Computed values

At the DFT (LDA) level, CuAg3Ge2S4Te2 (P1, No. 1) (remark: doubtful: it includes the strain energy of another functional's geometry) shows a mixing energy relative to Ag2GeS2Te and Cu2GeS2Te in the Imm2 structure of 0.130 meV/atom.

At the PBE0-1/3+SOC level, Cu3AgGe2S4Te2 (P1, No. 1) shows a mixing energy relative to Ag2GeS2Te and Cu2GeS2Te in the Imm2 structure of 4.353 meV/atom.

At the r2SCAN+D3(BJ) level, CuAgGeS2Te (P1, No. 1) shows a mixing energy relative to Ag2GeS2Te and Cu2GeS2Te in the Imm2 structure of -2.667 meV/atom.